Computed values

At the HSE06//r²SCAN+rVV10 level, the reaction HCl(g) → HCl(surface, split or whole) on OH-terminated a-SiO2 with 1.4 HCl/nm² adsorbed (rearranged structure) (1.45 nm² slab cell) (remark: not checked against measurements; a rebuilt layer, which a real surface needn't reach; one patch of a glass that a learned potential made) shows a mean reaction energy (from zero up to this coverage) of -0.49 eV and a mean reaction energy (from 0.7 per nm² up to this coverage) of -0.63 eV.
At the r²SCAN+rVV10 level, the reaction NH3(g) → N(surface) + 3/2 H2(g) on molybdenum (110) surface, bare before adsorption, with 4.8 × 10¹⁴ N atoms/cm² adsorbed (0.84 nm² slab cell) (remark: this method missed its lab check) shows a mean reaction energy (from zero up to this coverage) of -1.03 eV.
At the rev-vdW-DF2//r²SCAN+rVV10 level, the reaction 1/2 I2(g) → I(surface) on I-covered RuAl(110) at a coverage of 8.0 I atoms/nm², starting from the clean surface (1.00 nm² slab cell) (remark: r2SCAN+rVV10 missed its lab check; r2SCAN+rVV10's magnetism here may be an artefact) shows a mean reaction energy (from zero up to this coverage) of -1.66 eV and a mean reaction energy (from 4.0 per nm² up to this coverage) of -1.16 eV.
At the rev-vdW-DF2//r²SCAN+rVV10 level, the reaction O(surface) + 2 HF(g) → 2 F(surface) + H2O(g) on rearranged fluorinated monoclinic HfO2(-111) with surface F, after 2-for-1 replacement of oxygen by fluorine (2.3 O replaced per nm²) (1.31 nm² slab cell) (remark: not checked against measurements; a rebuilt layer, which a real surface needn't reach) shows a mean reaction energy (from zero up to this coverage) of -1.22 eV and a mean reaction energy (from 1.5 per nm² up to this coverage) of -1.32 eV.
At the RPBE//r²SCAN+rVV10 level, the reaction 1/2 Cl2(g) → Cl(surface) on originally adsorbate-free NiSi(010) (space group setting Pnma, shortest cell edge b) after an uptake of 7.1 Cl atoms/nm² (1.13 nm² slab cell) (remark: not checked against measurements; a rebuilt layer, which a real surface needn't reach; the starting surface has a lower form) shows a mean reaction energy (from zero up to this coverage) of -1.61 eV and a mean reaction energy (from 3.5 per nm² up to this coverage) of -1.29 eV.
At the RPBE//r²SCAN+rVV10 level, the reaction N(surface) + 3 HCl(g) → 3 Cl(surface) + NH3(g) on AlN(10-10) from a bare start, with 1.1 N per nm² substituted, each by 3 Cl (0.93 nm² slab cell) (remark: not checked against measurements) shows a mean reaction energy (from zero up to this coverage) of -4.29 eV.
According to r²SCAN+rVV10, the reaction S(surface) + 1/2 O2(g) → O(surface) + 1/2 S2(g) on monolayer MoS2 with O_S substitutions at a density of 5.7 nm⁻² (1.40 nm² slab cell) (remark: not checked against measurements) has a mean reaction energy (from zero up to this coverage) of -0.42 eV.
According to r²SCAN+rVV10, the reaction OH(surface) + 1/2 Br2(g) → Br(surface) + 1/2 O2(g) + 1/2 H2(g) on rearranged model of amorphous Al2O3 with OH termination in which bromine replaces 1.8 OH groups per square nanometer (1.11 nm² slab cell) (remark: not checked against measurements; a rebuilt layer, which a real surface needn't reach; one patch of a glass that a learned potential made) has a mean reaction energy (from zero up to this coverage) of 1.73 eV.
According to r²SCAN+rVV10, the reaction O(surface) + F2(g) → 2 F(surface) + 1/2 O2(g) on rearranged form of fluorinated wurtzite ZnO(10-10), with F, after replacing 0.7 O per nm² by 2 F each (1.34 nm² cell) (remark: not checked against measurements; a rebuilt layer, which a real surface needn't reach) has a mean reaction energy (from zero up to this coverage) of -4.85 eV.
According to r²SCAN+rVV10, the reaction H(surface) + HCl(g) → Cl(surface) + H2(g) on Si(110), with one H on each top Si atom, after replacing 2.4 H per nm² by Cl (1.25 nm² cell) (remark: this method missed its lab check on metals) has a mean reaction energy (from zero up to this coverage) of -0.83 eV and a mean reaction energy (from 0.8 per nm² up to this coverage) of -0.83 eV.
At the r²SCAN+rVV10 level, the reaction H2S(g) → S(surface) + H2(g) on iridium (111) surface, bare before adsorption, with 7.9 × 10¹⁴ S atoms/cm² adsorbed (0.76 nm² slab cell) (remark: this method missed its lab check) shows a mean reaction energy (from zero up to this coverage) of -1.78 eV.
At the r²SCAN+rVV10 level, the reaction H(g) → H(surface) on palladium (111) surface, bare before adsorption, with 7.6 × 10¹⁴ H atoms/cm² adsorbed (0.79 nm² slab cell) (remark: this method missed its lab check; its electronic state is in doubt; r2SCAN+rVV10's magnetism here may be an artefact) shows a mean reaction energy (from zero up to this coverage) of -2.95 eV.
At the r²SCAN+rVV10 level, the reaction 2 N(surface) + 3 H2O(g) → 3 O(surface) + 2 NH3(g) on O-substituted β-Si3N4(10-10) (initially bare, 2 N → 3 O per site, 3.0 sites/nm²) (1.32 nm² slab cell) (remark: not checked against measurements; a rebuilt layer, which a real surface needn't reach; this coverage is unstable against its neighbours, or a lower structure was missed) shows a mean reaction energy (from zero up to this coverage) of -6.39 eV and a mean reaction energy (from 2.3 per nm² up to this coverage) of -4.04 eV.
At the r²SCAN+rVV10 level, the reaction HF(g) → F(surface) + 1/2 H2(g) on aluminum (111) surface, bare before adsorption, with 10.9 × 10¹⁴ F atoms/cm² adsorbed (0.83 nm² slab cell) (remark: this method missed its lab check; a rebuilt layer, which a real surface needn't reach) shows a mean reaction energy (from zero up to this coverage) of -1.84 eV.
According to RPBE//r²SCAN+rVV10, the reaction HF(g) → HF(surface, split or whole) on reconstructed fluorinated monoclinic ZrO2(-111) surface bearing F, after adsorption of 4.5 HF/nm² (1.33 nm² slab cell) (remark: not checked against measurements; a rebuilt layer, which a real surface needn't reach) has a mean reaction energy (from zero up to this coverage) of -0.71 eV and a mean reaction energy (from 3.0 per nm² up to this coverage) of -1.57 eV.
According to rev-vdW-DF2//r²SCAN+rVV10, the reaction O(surface) + F2(g) → 2 F(surface) + 1/2 O2(g) on fluorinated bixbyite In2O3(111), with 3.4 bridging F per nm², after replacing 3.4 O per nm² by 2 F each (1.78 nm² slab cell) (remark: not checked against measurements; a rebuilt layer, which a real surface needn't reach) has a mean reaction energy (from zero up to this coverage) of -4.12 eV.